Calculations on one impact of a neutral 25 eV F atom on Si(100)-(2×1):Br with one Br per dimer Si atom (straight down the normal, aimed 0.93 Å off the Br atom sitting 2.1 Å above the top and 0.70 Å off the Si atom at the top, slab at 0 K, depth measured downward from the host's highest atom, negative above) with r²SCAN molecular dynamics (remark: one trajectory, not a mean) yield a projectile dNN (t = 0.6 fs) of 3.39 Å, a projectile dNN (t = 4.5 fs) of 2.79 Å, a projectile dNN (t = 8.4 fs) of 2.21 Å, a projectile dNN (t = 12.3 fs) of 1.66 Å, a projectile dNN (t = 16.6 fs) of 1.28 Å and a projectile dNN (t = 21.6 fs) of 1.60 Å.